DFT results

Formula & Symmetry & System & Functional & Result \\
\hline
TiGe & Pnma, #62 & - & GGA-PBEsol & total magnetic moment per atom 0.00 μB per atom \\
hexagonal NiSb & - & - & Eliashberg theory (on r2SCAN's linear response, with PBEsol's spin-orbit correction) & electronic heat capacity coefficient calculated with r2SCAN, after any correction for spin-orbit interaction 2.51 mJ/(mol K²); anisotropic Migdal–Eliashberg critical temperature T$_c$ (r²SCAN, SOC-corrected where applicable) 0.0 K; total EPC strength 0.28; superconducting critical temperature T$_c$ from the isotropic Eliashberg equations 0.0 K; λ⟨ω²⟩ (r2SCAN, with any SOC correction) 81 meV²; logarithmic average phonon frequency ω$_{log}$ in r2SCAN, including any spin-orbit correction 14.5 meV \\
Tl3YO6 & Ia-3 & temperature: 300, grain: 50 & Boltzmann equation in PET-MAD, on a structure that the potential relaxed and DFT didn't & relative coherence contribution to the lattice thermal conductivity at 300 K (BTE, machine-learned potential) 17.86 %; Γ$_{4ph}$/Γ$_{total}$ of heat-carrying modes (300 K, BTE, ML potential) 5.0 %; MLIP-BTE mean free path Λ$_{50}$ at 50% thermal conductivity accumulation at 300 K 60.5 nm; lattice contribution to the a-axis thermal conductivity at 300 K (MLFF + BTE) 3.80 W/m-K; lattice thermal conductivity along the b axis at 300 K from the Boltzmann transport equation with a machine-learning potential 3.80 W/m-K; c-axis phonon thermal conductivity κ$_{ph}$ at T = 300 K (Boltzmann transport equation, MLFF) 3.80 W/m-K \\
InS & P6$_3$/mmc, #194 & - & r²SCAN & total magnetic moment per atom 0.00 μB per atom \\
MnFeAl$_2$ & I4/mmm, #139 & double counting: fixed, bands: r2scan, kelvin: 600 & r2SCAN+DMFT at 600 K with a fixed double counting, paramagnetic, with an assumed rate for phonons & DMFT-calculated specific electrical resistance at 600 K 147 μΩ cm; DMFT Seebeck coefficient at 600 K -12 uV/K \\
ThRhSb & F-43m & temperature: 900, bands: hse06, carriers: holes, doping: 19 & strained cells' stresses (r2SCAN) & longitudinal (P-wave) modulus fed into AMSET 183 GPa \\
Cu(CO)(PF6) & P213, #198 & - & r2SCAN+U+rVV10 & formation energy -2.10 eV per atom \\
Re$_3$H & R$\bar{3}$c, #167 & gap: HSE06 & r2SCAN, with independent particles & thickness for OD 3 at 193 nm 34 nm; index of refraction of the film at 193 nm 1.46; k$_{film}$(193 nm) 3.11 \\
RuIn$_3$ & P4$_2$/mnm, #136 & - & DD-r2SCANH with spin-orbit coupling & computed E$_g$ 0.55 eV \\
CdGa2SiN4 & Pmn21 & - & r2SCAN+rVV10 & incompressibility 197 GPa \\
stannite-type Cu$_2$HgGeS$_4$ & - & - & Boltzmann equation in the hybrid HSE06 & relative coherence contribution to the lattice thermal conductivity at 300 K (BTE, HSE06) 6.00 %; max/min LTC anisotropy at 300 K (DFT-HSE06 + BTE) 1.58; phonon thermal conductivity κ$_{ph}$ in the direction where it is lowest, from the Boltzmann equation with HSE06 at 300 K 1.50 W/m-K; mode-averaged relative phonon linewidth ⟨Γ/ω⟩ (HSE06 + BTE, 300 K) 3.60 %; HSE06 lattice thermal conductivity κ$_{lat}$ at 300 K, averaged over x, y and z 2.1 W/m-K \\
RhTaO$_4$ & I4$_1$md, #109 & - & r²SCAN & formation energy -2.19 eV per atom \\